{"compound": "Li2CrF5", "space_group": "#12", "method": "r2SCAN+U", "D_calc [g cm⁻³]": 3.02}
{"compound": "Mo3Al8", "space_group": "#12", "method": "DFT-r2SCAN", "D_calc [g cm⁻³]": 5.10, "formation energy with respect to competing phases [meV atom⁻¹]": -22, "energy of cohesion [eV/atom]": 4.52, "density of states at the Fermi level [per eV per atom]": 0.04, "measured": "density = 5.049 g/cm³ (monoclinic, phase stable above 1403 K, X-ray)"}